Calculated properties

## monoclinic HgCd2Se3 (space group Cc)
r2SCAN+rVV10 results
avg. Bader vol. (Hg): 27.2 Å^3
avg. Bader vol. (Cd): 22.2 Å^3
avg. Bader vol. (Se): 33.3 Å^3